Calculated properties

According to GGA-PBEsol, LiCuCl2 in Pmn2_1 has a static dielectric constant of 5.5.
According to GGA-PBE, TlCl in Fm-3m (+1.5% shear strain between [110] and [001]) (remark: doubtful) has a static dielectric constant of 24.4. As measured, unstrained TlCl (Pm-3m) has a static permittivity of 32.2 (293 K, at 1 to 100 kHz).
At the GGA-PBEsol level, Mg2PBr in P-6m2 (remark: doubtful) shows a static dielectric constant of 12.1.
According to GGA-PBEsol, beta-Si3N4 in P6_3/m has a static dielectric constant of 8.3. In the lab, it shows a static permittivity of 7.9 (ceramic, hot-pressed, at 10 GHz).
At the GGA-PBE level, Na3PS2Se2 in Fmm2 shows a static dielectric constant of 11.5.
According to GGA-PBEsol, Ca2VN3 in C2/c (at 6 GPa) has a static dielectric constant of 16.0.
At the GGA-PBEsol level, ZrCoBi in F-43m (uniaxial [001] strain of -0.5%) shows a static dielectric constant of 29.1.
According to GGA-PBEsol, Na2SiO3 in Cmc2_1 (-1% isotropic strain within the (010) plane) has a static dielectric constant of 5.3.
According to GGA-PBEsol, ordered Na0.75Li0.25S in P-6m2 (uniaxial [0001] strain of -3%) (remark: doubtful) has a static dielectric constant of 9.0.
At the DFT-LDA level, rock-salt CsF shows a static dielectric constant of 8.2. When CsF (Fm-3m) is measured, the static permittivity is 7.77 (NaCl structure, 200 K).
According to GGA-PBEsol, PbBi2TiO6 in R3 has a static dielectric constant of 42.5.
At the GGA-PBEsol level, Cs2SiF6 in Fm-3m shows a static dielectric constant of 5.7.